Calculated properties

Calculations on an O atom (neighbours Ga at 1.89 Å (which has 4 O), In at 2.12 Å (6 O), Zn at 2.17 Å (4 O), In at 2.19 Å (5 O); 2.78 Å from the defect) at an O vacancy (charge 0; the missing O was bonded to 1 In, 1 Ga and 2 Zn; nearest metals In at 1.7 Å, Zn at 1.9 Å, Zn at 2.1 Å, Ga at 2.6 Å and In at 3.3 Å) in InGaZnO₄ with an amorphous structure with r2SCAN (remark: not checked against measurements; a learned potential made the glass; with the core hole its sign may differ) yield an initial-state O 1s binding-energy shift (relative to its element's mean in the defect-free film) of 0.81 eV and an initial-state O 1s binding-energy shift (relative to the same atom without the defect) of 0.30 eV.
With r2SCAN, we obtain for an O atom (neighbours Ga at 1.86 Å (which has 5 O), Zn at 1.94 Å (4 O), Ga at 2.00 Å (5 O), Zn at 2.08 Å (4 O)) in amorphous multicomponent oxide with In, Ga and Zn cations in a mole ratio of 3:1:2 (defect-free, melt-quenched sample 2) (remark: not checked against measurements; a learned potential made the glass) an initial-state O 1s binding-energy shift (relative to its element's mean in the defect-free film) of 0.42 eV.